Calculated properties

| formula | case | functional | remark | mean Bader charge on the bonded Ge neighbors before the kick [e] |
|---|---|---|---|---|
| clean Ge(100)-p(2×2) buckled-dimer surface after addition of 1.6 HF per nm² | recoil ejection of H from the surface, H bonded to 1 surface Ge atom and 0.15 Å lower than the highest atom, initial velocity along the outward normal, 1.28 nm² supercell, T = 0 K | r2SCAN meta-GGA | Bader's method divides the host's own bonds unreliably | 0.28 |